wurtzite-phase GaN (0001) layer between two grounded B-terminated TiB₂ (0001) contacts, 8 cation layers, AlB₂-type TiB₂ pseudomorphic to the film, single ferroelectric domain, abrupt junctions by r2SCAN+rVV10 (remark: the same calculation in HSE06 missed its lab check; the electrode is strained by up to 5.2%; carriers spilled into the film in r2SCAN+rVV10, so barriers and fields reflect a pinned band edge, not the interface; in GaN, electron barriers came out too high and hole barriers too low) → electron barrier Φe at the interface with negative bound polarization charge -0.09 eV, n-type Schottky barrier with polarisation pointing towards the interface 1.35 eV, depth of the valence-band maximum below the electrode Fermi level (P away from the interface) 2.37 eV, EF − EV at the interface that the polarisation points towards 0.93 eV
a shorted capacitor of polar (Pca21) HfO2 (001) between Re(0001) electrodes, 8 cation planes thick, hcp Re strained to fit the film, abrupt single-domain model, polarization counted from cubic fluorite by PBEsol with a finer k-mesh on r2SCAN+rVV10 geometries (remark: the same calculation in HSE06 missed its lab check; the electrode is strained by up to 5.3%) → electron barrier Φe at the interface with negative bound polarization charge 1.36 eV, n-type Schottky barrier with polarisation pointing towards the interface 2.33 eV, depth of the valence-band maximum below the electrode Fermi level (P away from the interface) 3.10 eV, EF − EV at the interface that the polarisation points towards 2.13 eV